First-principles data

Compound & Space group & Theory & Result \\
\hline
Mg4Rh2Bi5 & P2/m & r2SCAN & electrons per atom (filled shells, Rh 4d) 8.8; band centre from the Fermi level (filled shells, Rh 4d) -2.23 eV; electrons per atom (filled shells, Bi 6s) 1.9; band centre from the Fermi level (filled shells, Bi 6s) -11.01 eV; electrons per atom (filled shells, Bi 6p) 3.5; band centre from the Fermi level (filled shells, Bi 6p) -2.87 eV \\
monoclinic C$_{6}$H$_{13}$NO$_{4}$ & P2/c & r2SCAN+rVV10 & electrons per atom (filled shells, C 2p) 2.7; band centre from the valence band top (filled shells, C 2p) -5.47 eV; electrons per atom (filled shells, H 1s) 0.6; band centre from the valence band top (filled shells, H 1s) -5.57 eV; electrons per atom (filled shells, O 2p) 4.7; band centre from the valence band top (filled shells, O 2p) -3.56 eV \\
hexagonal Nb$_{4}$InAlC$_{2}$ & P-6m2 & r2SCAN & electrons per atom (filled shells, Nb 4d) 4.1; band centre from the Fermi level (filled shells, Nb 4d) -3.14 eV; electrons per atom (filled shells, In 5s) 1.0; band centre from the Fermi level (filled shells, In 5s) -6.02 eV; electrons per atom (filled shells, In 5p) 2.1; band centre from the Fermi level (filled shells, In 5p) -3.35 eV \\
tetragonal ScHfBi & I4/mmm & r2SCAN & electrons per atom (filled shells, Sc 3d) 1.9; band centre from the Fermi level (filled shells, Sc 3d) -1.63 eV; electrons per atom (filled shells, Hf 5d) 3.2; band centre from the Fermi level (filled shells, Hf 5d) -1.59 eV; electrons per atom (filled shells, Bi 6s) 1.6; band centre from the Fermi level (filled shells, Bi 6s) -11.79 eV \\
tetragonal LaIr$_{2}$SnGe & P4/nmm & r2SCAN & electrons per atom (filled shells, Sn 5s) 1.3; band centre from the Fermi level (filled shells, Sn 5s) -8.15 eV; electrons per atom (filled shells, Sn 5p) 2.7; band centre from the Fermi level (filled shells, Sn 5p) -3.47 eV; electrons per atom (filled shells, Ge 4s) 1.4; band centre from the Fermi level (filled shells, Ge 4s) -9.04 eV \\
Th2CBr3 & C2/m & r2SCAN+rVV10 & electrons per atom (filled shells, Th 6d) 2.2; band centre from the valence band top (filled shells, Th 6d) -4.22 eV; electrons per atom (filled shells, Th 5f) 0.6; band centre from the valence band top (filled shells, Th 5f) -3.06 eV; electrons per atom (filled shells, C 2p) 3.0; band centre from the valence band top (filled shells, C 2p) -2.82 eV \\
orthorhombic Y$_{2}$Rh$_{2}$ZnAl & Ibam & r2SCAN & electrons per atom (filled shells, Al 3p) 2.2; band centre from the Fermi level (filled shells, Al 3p) -3.67 eV \\
Ta5AlP2 & I4/mcm & r2SCAN & electrons per atom (filled shells, Ta 5d) 4.2; band centre from the Fermi level (filled shells, Ta 5d) -3.06 eV; electrons per atom (filled shells, Al 3p) 2.5; band centre from the Fermi level (filled shells, Al 3p) -3.24 eV; electrons per atom (filled shells, P 3p) 3.5; band centre from the Fermi level (filled shells, P 3p) -5.81 eV \\
Zr3NiPdAuAl3 & P-6 & r2SCAN & electrons per atom (filled shells, Au 5d) 9.4; band centre from the Fermi level (filled shells, Au 5d) -5.69 eV; electrons per atom (filled shells, Al 3p) 2.5; band centre from the Fermi level (filled shells, Al 3p) -3.02 eV \\
Mn6RhPt & P4/mmm & r2SCAN & electrons per atom (filled shells, Mn 3d) 5.6; band centre from the Fermi level (filled shells, Mn 3d) -3.47 eV; electrons per atom (filled shells, Rh 4d) 8.5; band centre from the Fermi level (filled shells, Rh 4d) -2.96 eV; electrons per atom (filled shells, Pt 5d) 9.1; band centre from the Fermi level (filled shells, Pt 5d) -4.23 eV \\
tetragonal Y$_{5}$Fe$_{2}$Bi & I4/mcm & r2SCAN & electrons per atom (filled shells, Bi 6p) 3.9; band centre from the Fermi level (filled shells, Bi 6p) -3.06 eV \\
rhombohedral ScCrAs$_{2}$ & R-3m & r2SCAN & electrons per atom (filled shells, As 4p) 4.0; band centre from the Fermi level (filled shells, As 4p) -3.22 eV \\
trigonal Zr$_{2}$Co$_{3}$CuAl$_{2}$ & P3m1 & r2SCAN & electrons per atom (filled shells, Al 3p) 2.5; band centre from the Fermi level (filled shells, Al 3p) -2.86 eV \\
rhombohedral Mg$_{2}$In$_{3}$VS$_{8}$ & R-3m & r2SCAN & electrons per atom (filled shells, In 5s) 0.9; band centre from the valence band top (filled shells, In 5s) -6.34 eV; electrons per atom (filled shells, In 5p) 1.6; electrons per atom (filled shells, V 3d) 3.5; band centre from the valence band top (filled shells, V 3d) -1.54 eV; electrons per atom (filled shells, S 3p) 4.9 \\
rhombohedral Bi$_{2}$NiTiO$_{6}$ & R3 & r2SCAN+U & electrons per atom (filled shells, Ti 3d) 1.9; band centre from the valence band top (filled shells, Ti 3d) -3.42 eV; electrons per atom (filled shells, O 2p) 5.0; band centre from the valence band top (filled shells, O 2p) -2.75 eV \\
Zr3IrPt2Al3 & P-62m & r2SCAN & electrons per atom (filled shells, Zr 4d) 2.9; band centre from the Fermi level (filled shells, Zr 4d) -2.46 eV; electrons per atom (filled shells, Ir 5d) 8.0; band centre from the Fermi level (filled shells, Ir 5d) -3.37 eV; electrons per atom (filled shells, Pt 5d) 8.9; band centre from the Fermi level (filled shells, Pt 5d) -4.14 eV \\
tetragonal Ce$_{3}$EuO$_{4}$Br$_{4}$ & P4mm & r2SCAN+rVV10 & electrons per atom (filled shells, Ce 5d) 1.3; band centre from the Fermi level (filled shells, Ce 5d) -4.82 eV; electrons per atom (filled shells, Ce 4f) 1.2; band centre from the Fermi level (filled shells, Ce 4f) -0.79 eV; electrons per atom (filled shells, Eu 5d) 1.1; band centre from the Fermi level (filled shells, Eu 5d) -4.28 eV \\
ZnGa4Al5 & Pmmm & r2SCAN & electrons per atom (filled shells, Al 3p) 2.0; band centre from the Fermi level (filled shells, Al 3p) -4.76 eV \\
orthorhombic ScRuAl & Pnma & r2SCAN & electrons per atom (filled shells, Sc 3d) 1.7; band centre from the Fermi level (filled shells, Sc 3d) -2.16 eV; electrons per atom (filled shells, Ru 4d) 7.7; band centre from the Fermi level (filled shells, Ru 4d) -2.18 eV; electrons per atom (filled shells, Al 3p) 2.1; band centre from the Fermi level (filled shells, Al 3p) -3.21 eV \\
tetragonal Rb$_{4}$RhAsCl$_{12}$ & P4/mmm & r2SCAN+rVV10 & electrons per atom (filled shells, As 4p) 2.4; electrons per atom (filled shells, Cl 3p) 5.4; band centre from the Fermi level (filled shells, Cl 3p) -2.60 eV \\
triclinic Sr$_{2}$Bi$_{3}$V$_{3}$O$_{14}$ & P-1 & r2SCAN & electrons per atom (filled shells, O 2p) 4.9; band centre from the valence band top (filled shells, O 2p) -2.22 eV \\
YSiBO5 & P3121 & r2SCAN & electrons per atom (filled shells, O 2p) 5.0; band centre from the valence band top (filled shells, O 2p) -3.48 eV \\
monoclinic Ba$_{2}$Pd$_{6}$Sb & C2/m & r2SCAN & electrons per atom (filled shells, Sb 5p) 3.6; band centre from the Fermi level (filled shells, Sb 5p) -3.66 eV \\
SrMg2WN4 & Pmn21 & r2SCAN & electrons per atom (filled shells, W 5d) 3.5; band centre from the valence band top (filled shells, W 5d) -3.30 eV; electrons per atom (filled shells, N 2p) 4.5; band centre from the valence band top (filled shells, N 2p) -1.89 eV \\
rhombohedral LaLuO$_{2}$ & R-3m & r2SCAN & electrons per atom (filled shells, La 5d) 2.0; band centre from the Fermi level (filled shells, La 5d) -2.35 eV; electrons per atom (filled shells, La 4f) 0.2; band centre from the Fermi level (filled shells, La 4f) -2.43 eV; electrons per atom (filled shells, Lu 5d) 1.3; band centre from the Fermi level (filled shells, Lu 5d) -6.10 eV \\
cubic NbRhIrCu & F-43m & r2SCAN & electrons per atom (filled shells, Cu 3d) 9.7; band centre from the Fermi level (filled shells, Cu 3d) -2.75 eV \\
tetragonal YCoRhGe$_{2}$ & I-4m2 & r2SCAN & electrons per atom (filled shells, Y 4d) 2.0; band centre from the Fermi level (filled shells, Y 4d) -2.70 eV; electrons per atom (filled shells, Co 3d) 7.9; band centre from the Fermi level (filled shells, Co 3d) -1.89 eV; electrons per atom (filled shells, Rh 4d) 8.4; band centre from the Fermi level (filled shells, Rh 4d) -3.03 eV \\
Sr2RhIr3Si4 & P-4m2 & r2SCAN & electrons per atom (filled shells, Rh 4d) 8.5; band centre from the Fermi level (filled shells, Rh 4d) -3.24 eV; electrons per atom (filled shells, Ir 5d) 8.2; band centre from the Fermi level (filled shells, Ir 5d) -3.31 eV; electrons per atom (filled shells, Si 3p) 2.8; band centre from the Fermi level (filled shells, Si 3p) -4.02 eV \\
trigonal BaPtSeO$_{6}$ & P312 & r2SCAN & electrons per atom (filled shells, O 2p) 4.8; band centre from the valence band top (filled shells, O 2p) -3.31 eV \\
orthorhombic Sr$_{2}$GaGeTe$_{5}$ & Cmc2$_{1}$ & r2SCAN+rVV10 & electrons per atom (filled shells, Ga 4s) 1.2; band centre from the Fermi level (filled shells, Ga 4s) -6.93 eV; electrons per atom (filled shells, Ga 4p) 1.9; electrons per atom (filled shells, Ge 4s) 1.8; band centre from the Fermi level (filled shells, Ge 4s) -7.46 eV; electrons per atom (filled shells, Ge 4p) 2.2 \\
monoclinic RhPtZn & Cm & r2SCAN & electrons per atom (filled shells, Rh 4d) 8.4; band centre from the Fermi level (filled shells, Rh 4d) -2.51 eV; electrons per atom (filled shells, Pt 5d) 9.1; band centre from the Fermi level (filled shells, Pt 5d) -3.52 eV; electrons per atom (filled shells, Zn 3d) 10; band centre from the Fermi level (filled shells, Zn 3d) -7.32 eV \\
hexagonal Zr$_{9}$Ta$_{4}$Pt & P6$_{3}$/mmc & r2SCAN & electrons per atom (filled shells, Zr 4d) 3.0; band centre from the Fermi level (filled shells, Zr 4d) -1.35 eV; electrons per atom (filled shells, Ta 5d) 4.1; band centre from the Fermi level (filled shells, Ta 5d) -1.46 eV; electrons per atom (filled shells, Pt 5d) 8.8; band centre from the Fermi level (filled shells, Pt 5d) -4.49 eV \\